DFT results

r2SCAN run on HfZrNbN2 (R3m) finished: heat of formation = -1.48 eV per atom
PBEsol run on CsKTe (R-3m) finished: K0 = 12 GPa
AFQMC run on cubic barium fluoride (Fm-3m), started as fluorite finished: E_coh = 5.364 eV per atom [measured: cohesive energy = 5.31 eV per atom (heats of formation)]
r2SCAN+SOC run on In6Sb3Te2Se (C2/m) finished: heat of formation = -0.28 eV per atom
DD-r2SCANH run on Ba2ScAgO4 (P4/mmm) finished: theoretical smallest valence-to-conduction band gap at the same k-point = 3.944 eV
HISS run on Sc5Co4Ni (P4/mmm), +2.4% uniaxial strain along [100], other dimensions held finished: density of electronic states g(E) within roughly 0.2 eV on either side of the Fermi level = 0.320 states/eV per atom, spin polarization P close to the Fermi level = 17.96 %, largest local magnetic moment (spin contribution) = 1.593 μB
PBEsol run on lanthanum copper oxytelluride (P4/nmm), on the lattice of AcCuOTe (remark: without LO-TO splitting) finished: highest phonon wavenumber at q = 0 (without LO–TO splitting) = 379 1/cm
r2SCAN run on Na2AgScCl6 (R-3) finished: static dielectric constant κ = 8.1
WC run on SrCa2F6 (P-31m), +0.8% biaxial strain in the (0001) plane finished: E_strain = 0.455 meV atom⁻¹, average in-plane stress (σxx + σyy)/2 (tensile > 0) = 0.542 GPa
r2SCAN run on Rb2MoF4Br2 (I4/mmm) finished: net magnetization = 0.22 Bohr magnetons per atom
CHGNet 0.3.0 (machine-learned potential) run on A15 Mo3Sn (Pm-3n) finished: V/N = 16.9 Å³/atom
PET-OMat-S (machine-learned potential) run on ZrTiPd (P4/nmm) (remark: doubtful: it relaxed to a cell whose proportions differ from the given one's by over 8%) finished: V/N = 18.2 Å³/atom
PBEsol run on TaRhNi (P6_3/mmc) finished: softest optical mode frequency at q = 0 (negative if unstable) = 97.10 1/cm, ab-plane electron-phonon resistivity at 300 K = 22.60 micro-ohm cm, phonon resistivity ρph parallel to c at T = 300 K = 28.12 micro-ohm cm, electron-phonon coupling constant λ = 0.126, electron mean free path at 300 K = 14.07 nm
PBEsol run on LaNi2 (Fd-3m), on the lattice of LaRh2 finished: density of electronic states g(E) within roughly 0.2 eV on either side of the Fermi level = 0.597 states/eV per atom, largest local magnetic moment (spin contribution) = 0.000 μB
r2SCAN run on InGaAlVAs4 (Pm), +2.4% uniaxial strain along [100] finished: net magnetization = 0.25 Bohr magnetons per atom
vdW-DF2 run on lithium iodide (P-3m1) finished: softest optical mode frequency at q = 0 (negative if unstable) = 46.02 1/cm
PBEsol run on MgBePb2As4 (I-4) finished: heat of formation = -0.03 eV per atom
MS-PBEl run on CaLa2PtAl3Ge2 (Amm2) finished: density of electronic states g(E) within roughly 0.2 eV on either side of the Fermi level = 0.424 states/eV per atom
PBEsol run on 2H-aluminum nitride, -0.8% biaxial strain in the (11-20) plane finished: E_strain = 1.688 meV atom⁻¹, average in-plane stress (σxx + σyy)/2 (tensile > 0) = -3.158 GPa
DD-RSH-CAM run on CsLiSnBr4Cl2 (C2), -1% biaxial strain in the (001) plane finished: theoretical VBM–CBM gap = 5.33 eV
PBEsol run on KBaP (F-43m) finished: softest optical mode frequency at q = 0 (negative if unstable) = 116.5 1/cm, signed birefringence (nε − nω) = 0.000
MACE-MPA-0 (machine-learned potential) run on Ca2TaO3 (C2/m) finished: V/N = 12.7 Å³/atom
LDA run on wurtzite magnesium telluride (P6_3mc), -3% uniaxial strain along [11-20] (remark: without LO-TO splitting) finished: highest phonon wavenumber at q = 0 (without LO–TO splitting) = 274 1/cm
PET-MAD-S 1.6 (machine-learned potential) run on Ga3Al3P2Sb4 (P3m1) (remark: without LO-TO splitting) finished: highest phonon wavenumber at q = 0 (without LO–TO splitting) = 415 1/cm